DFT results

Crystal	Space group	Method	Result
ordered Ga₀.₂₅Al₀.₇₅P₀.₂₅Sb₀.₂₅As₀.₅	Amm2, No. 38	GGA-PBE	volume per atom 24.3 Å^3/atom
tin gallium niobium oxide (Sn₂GaNbO₆)	P4/mmm, No. 123	HSE06@PBE	calculated direct gap Eg,dir 2.350 eV